crystal; case; functional; remark; result
single Pt atom on freestanding 1T-TiS2 monolayer with one S vacancy in the top S layer; where it lands from below; r²SCAN+rVV10; the spin state depends on the k-mesh; "m_Hirshfeld(Pt) 0.00 μB; total magnetic moment 1.03 μB"
grain boundary diffusion of Re along the Σ5 (210)[001] symmetric tilt grain boundary in fcc Ir; -; RPBE; "the same calculation in r2SCAN missed its lab check; not relaxed in its magnetic state"; segregation energy relative to the most stable site in bulk Ir (negative = favourable) -0.06 eV